Simulation summary

[r2SCAN+D4] YSiCl5 in C2/m: cell volume per atom = 30.6 Å³ per atom
[DFT (r2SCAN)] AgTe3 (silver telluride) in Im-3m: theoretical density = 7.13 g/cc, E_compound − E_competing phases = 27 meV atom⁻¹, crystal binding energy relative to isolated atoms = 2.43 eV per atom, density of states at the Fermi level = 0.64 per eV per atom